DFT results

OSG network (SiCOH) of composition Si₂₂C₂₂O₃₃H₆₆ with as many CH3 groups as silicon atoms, reaction Si-O + CH3OH → Si-OCH3 + H-O of one molecule with one Si-O bond, at a single Si–O bond (length 1.63 Å) picked for a low-lying product, the Si attacked having 4 O bonded and the O leaving having 2 Si, angled 128° to the bond, TS | r²SCAN+rVV10 (remark: the glass is a bond-switching model) | attacked-Si Bader charge 3.25 e | q_Bader(leaving O) -1.55 e | AIM charge on the oxygen atom from the reactant molecule -1.30 e | Bader charge on the transferred H atom 0.64 e
amorphous silicon oxycarbide with 9% C and no H (modelled as Si42C10O64), reaction Si-C + CH3OH → Si-OCH3 + H-C of one molecule with one Si-C bond, at one 1.94 Å bond picked for a low transition state, with the attacked Si bonded to 3 O and 1 C, and the leaving C to 4 Si at angles of 106°, 110° and 114° to the bond, before the molecule comes | r²SCAN+rVV10 (remark: the glass is a bond-switching model) | attacked-Si Bader charge 3.09 e | q_Bader(leaving C) -2.74 e